DFT results

- N on Se's site in free-standing monolayer 2H-WSe2: HSE06 hybrid DFT (remark: not checked against measurements) zero-charge defect formation energy, reservoirs N$_{2}$ gas and elemental solid Se 1.60 eV
- Fe-doped 2H-MoS$_{2}$ monolayer (free-standing) with Fe replacing Mo and a neighbouring adsorbed H atom: HSE06 hybrid DFT (remark: a hybrid suits the metal reservoir poorly; a lower bound, as the guest's own compounds aren't counted; not checked against measurements) E$_{form}$ (neutral, Mo-rich, Fe ref. bcc Fe, H ref. H$_{2}$ gas) 3.85 eV, E$_{form}$ (neutral, S-rich, Fe ref. bcc Fe, H ref. H$_{2}$ gas) 0.93 eV
- zirconium atom replacing tungsten next to a missing sulfur atom in a free-standing 2H-WS$_{2}$ monolayer: r2SCAN+rVV10 (remark: not checked against measurements) formation energy when neutral (from hcp Zr, bcc W and α-S) 2.25 eV